Computed values

CaNiGa2 (Cmcm), (010) surface, ending in Ca over 2 Ga by DFT (r2SCAN) => surface energy γ 0.89 J m-2
Au1 Cu2 Ga1(010) surface (Pmmn, no. 59), outermost layer half a plane of AuGa, subsurface 2 Cu by DFT (r2SCAN) => surface energy γ 1.09 J m-2
O7 P1 V1 Zn2(010) surface (Cm, no. 8), outermost layer Zn, subsurface O by DFT (r2SCAN) => surface energy γ 0.77 J m-2
Sb1 Sc2(110) surface (P4/nmm, no. 129), outermost layer half a plane of Sc, subsurface ScSb by DFT (r2SCAN) => surface energy γ 1.11 J m-2
Eu1 Pd1 Tl2(001) surface (Cmcm, no. 63), outermost layer Tl, subsurface EuPd by DFT (r2SCAN) => surface energy γ 0.75 J m-2
MgZr2O5 (Cmcm), (001) surface, ending in half a plane of MgO over O by DFT (r2SCAN) => surface energy γ 1.17 J m-2
O7 S1 Te2(110) surface (Pmn2_1, no. 31), outermost layer 2 O, subsurface O by r2SCAN+rVV10 => surface energy γ 0.50 J m-2
scandium aluminate perovskite(001) surface, outermost layer O, subsurface 2 O and Sc by DFT (r2SCAN) => surface energy γ 1.91 J m-2
Fe4 Ga1(110) surface (I4/m, no. 87), outermost layer half a plane of Ga, subsurface Fe by DFT (r2SCAN) => surface energy γ 2.12 J m-2
Co3 Fe1 S4(110) surface (P-43m, no. 215), outermost layer half a plane of Co2S2, subsurface CoFeS2 by DFT (r2SCAN) => surface energy γ 0.62 J m-2
Ca3Au3In (Pnma), (100) surface, ending in Au over In by DFT (r2SCAN) => surface energy γ 0.92 J m-2
Ba2 H6 Ru1(110) surface (Fm-3m, no. 225), outermost layer 2 H, subsurface Ba2RuH2 by DFT (r2SCAN) => surface energy γ 0.65 J m-2
O3 Pd1 Sr1(110) surface (C222_1, no. 20), outermost layer Sr, subsurface O by DFT (r2SCAN) => surface energy γ 0.94 J m-2
BaDyCuTe3 (Cmcm), (130) surface, ending in Cu over Ba by r2SCAN+rVV10 => surface energy γ 0.50 J m-2
silver indium selenide (AgInSe2) (R-3m, no. 166), (10-14)-oriented surface, outermost layer AgInSe2, subsurface AgInSe2 by DFT (r2SCAN) => surface energy γ 0.24 J m-2
Ba1 O8 V2 Zn2(0001) surface (P-3, no. 147), outermost layer O, subsurface Zn by DFT (r2SCAN) => surface energy γ 0.76 J m-2